First-principles data

Q: What does AM05 give for WMoGeSi3 (Amm2)?
A: The calculated E_gap is 0.00 eV.

Task: estimate the HSE06@PBE result for a sheet of MgPbO2 (P4mm) (1 layer).
Answer: calculated E_gap 3.12 eV